DFT results

| formula | symmetry | method | remark | highest-frequency Γ mode without LO–TO splitting [cm⁻¹] |
|---|---|---|---|---|
| tetragonal CoIrTiGe | I-4m2 | GGA-PBEsol | without LO-TO splitting | 294 |
| monoclinic In2Ag2Au7 | C2/m | GGA-PBEsol | without LO-TO splitting | 186 |
| orthorhombic VAlO4 | Cmcm | PET-OMat-S (machine-learned potential) | without LO-TO splitting | 946 |
| tetragonal In4ZrSc5 | P4/mmm | GGA-PBEsol | without LO-TO splitting | 218 |
| AgZn2GaO4 | I-42m | GGA-PBEsol | without LO-TO splitting | 627 |
| orthorhombic Hg2Cd3SeTe4 | Imm2 | Stillinger-Weber (force field) | without LO-TO splitting | 225 |
| Ni4ZnAl | C2/m | GGA-PBEsol | without LO-TO splitting | 342 |
| orthorhombic Cd4BeTe5 | Imm2 | SevenNet-l3i5 (machine-learned potential) | without LO-TO splitting | 388 |
| triclinic Ni2Ti13 | P-1 | GGA-PBEsol | without LO-TO splitting | 282 |
| Ba3Zn4Ge2 | C2/m | PET-MAD-S 1.6 (machine-learned potential) | without LO-TO splitting | 175 |
| Ag8In | I4/mmm | SevenNet-0 (machine-learned potential) | without LO-TO splitting | 129 |
| orthorhombic Ag3AuMg | Cmcm | MACE-MPA-0 (machine-learned potential) | without LO-TO splitting | 199 |
| hexagonal RhMg2 | P-62m | GGA-PBEsol | without LO-TO splitting | 347 |
| orthorhombic Ir5Ti6 | Cmmm | PET-OMat-S (machine-learned potential) | without LO-TO splitting | 316 |
| MgAcReO6 | P312 | SevenNet-0 (machine-learned potential) | without LO-TO splitting | 743 |
| Ti5WRu6 | Immm | PET-OMat-S (machine-learned potential) | without LO-TO splitting | 301 |
| MgRh2Si | Cmcm | GGA-PBEsol | without LO-TO splitting | 445 |
| tetragonal AgY4La | P4/mmm | MACE-MPA-0 (machine-learned potential) | without LO-TO splitting | 117 |
| PoGa2Se4 | I4/m | GGA-PBEsol | without LO-TO splitting | 279 |
| WMoCr | P3m1 | PET-OMat-S (machine-learned potential) | without LO-TO splitting | 268 |
| trigonal BeBaPH | P3m1 | rVV10+SOC | without LO-TO splitting | 1506 |
| monoclinic Mg6S5Se | C2/m | GGA-PBEsol | without LO-TO splitting | 357 |
| SrAu4CuGa2 | R-3m | PET-OMat-S (machine-learned potential) | without LO-TO splitting | 175 |
| trigonal Ag2CaSe2 | P-3m1 | PET-OMat-S (machine-learned potential) | without LO-TO splitting | 179 |
| cubic Ca8PN4 | F-43m | PET-OMat-S (machine-learned potential) | without LO-TO splitting | 462 |
| tetragonal Pt3Mg5 | I4/mcm | GGA-PBEsol | without LO-TO splitting | 442 |
| tetragonal AcSbOSe2 | P4/nmm | LDA | without LO-TO splitting | 457 |
| V7Sn | I4/mmm | MACE-MPA-0 (machine-learned potential) | without LO-TO splitting | 257 |
| monoclinic Au3Pd7 | C2/m | MACE-MPA-0 (machine-learned potential) | without LO-TO splitting | 178 |
| Hf2AsP | R-3m | GGA-PBEsol | without LO-TO splitting | 372 |
| monoclinic Ag2Pd3Pt | P21/m | EAM (force field) | without LO-TO splitting | 208 |
| rhombohedral V6Ta7 | R-3m | PET-MAD-S 1.6 (machine-learned potential) | without LO-TO splitting | 289 |